Q: What does PBEsol give for a neutral Al vacancy in CuGa4Al (I4/mcm) (24-atom cell, from the pure elements)?
A: The E_form is 0.0 eV.

Q: What does r2SCAN give for a neutral Pb antisite on the Te site (site 2 of 3) in Pb7STe6 (P-1) (28-site supercell, all Δμ = 0 relative to the elemental phases)?
A: The E_form is 2.4 eV.

Task: estimate the r2SCAN result for the neutral Si vacancy in Ti4SiC2As (P-6m2) (32-site supercell, all Δμ = 0 relative to the elemental phases).
Answer: E_form 2.1 eV

Task: estimate the PET-OMat-S (machine-learned potential) result for the neutral Pt vacancy in Ni4PtFe3 (Pmmm) (32-site supercell, all Δμ = 0 relative to the elemental phases).
Answer: E_form 1.6 eV

Task: estimate the r2SCAN result for a neutral Cu interstitial in LuF3 (Pm-3m) (32-atom cell, Lu-rich).
Answer: E_form 3.7 eV

Task: estimate the r²SCAN+rVV10 result for the neutral C vacancy (next to 3 Hf and 3 V) in VHf5C2N4 (P3m1) (48-site supercell, all Δμ = 0 relative to the elemental phases) (remark: doubtful: the cells may be in different spin or electronic states, so their differences needn't come from the stated change).
Answer: E_form 1.1 eV

Q: What does r²SCAN+rVV10+SOC give for the neutral Ga vacancy (next to 1 N) in Ga3BNP3 (Amm2) (32-site supercell, all Δμ = 0 relative to the elemental phases) (remark: doubtful: it includes the strain energy of another functional's geometry)?
A: The E_form is 3.8 eV.

Q: What does PET-OMAD-S (machine-learned potential) give for the neutral N vacancy (site 2 of 3) in WTa4C2N3 (Cm) (30-site supercell, all Δμ = 0 relative to the elemental phases)?
A: The E_form is 3.8 eV.

Task: estimate the PET-OMat-S (machine-learned potential) result for the neutral Se vacancy (site 5 of 5) in Zn5Hg3S3Se5 (P3m1) (48-site supercell, all Δμ = 0 relative to the elemental phases).
Answer: E_form 3.4 eV

Task: estimate the r²SCAN+rVV10 result for the neutral S vacancy (site 4 of 4) in MnS2 (Pm) (24-atom host supercell, Mn-rich regime) (remark: doubtful).
Answer: E_form 0.0 eV

Task: estimate the MACE-MPA-0 (machine-learned potential) result for neutral N at an interstitial site in Zn8Ni4Y (C2/m) (26-site supercell, all Δμ = 0 relative to the elemental phases).
Answer: E_form 0.2 eV

Q: What does r²SCAN+rVV10 give for the neutral N vacancy (site 2 of 3) in Ti7CN6 (C2/m) (42-site supercell, all Δμ = 0 relative to the elemental phases)?
A: The E_form is 3.2 eV.

Q: What does GAM give for the neutral P vacancy (site 3 of 4) in NbTa3P4 (Pmm2) (32-site supercell, all Δμ = 0 relative to the elemental phases) (remark: doubtful: it includes the strain energy of another functional's geometry)?
A: The E_form is 4.3 eV.

Q: What does optB88-vdW give for a neutral Sn-on-Ga antisite (site 3 of 4) in Ca2AgGa6Sn (P-4m2) (30-atom cell, from the pure elements) (remark: doubtful: it includes the strain energy of another functional's geometry)?
A: The E_form is 1.1 eV.

Q: What does PBEsol give for a neutral Sn antisite on the Ti site in Sn4TaTi (I4/mcm) (24-site supercell, all Δμ = 0 relative to the elemental phases)?
A: The E_form is 1.0 eV.

Task: estimate the r²SCAN+SOC result for the neutral La vacancy in AgRh4La2Sb3 (P-4m2) (30-site supercell, all Δμ = 0 relative to the elemental phases) (remark: doubtful: it includes the strain energy of another functional's geometry).
Answer: E_form 4.5 eV